Calculated properties

1. Hf3Zr3MnBi2 (space group P-62m): r²SCAN logarithmic volume derivative of the magnetic moment 1.48, hydrostatic bulk modulus 102 GPa
2. ZrOSCl6 (space group P21/c): r²SCAN+rVV10 shifted to the HSE06 gap principal refractive index at 589 nm (35° from a) 1.76, n (E ∥ b, λ = 589 nm) 1.91, refractive index (589 nm, 10° from c) 1.94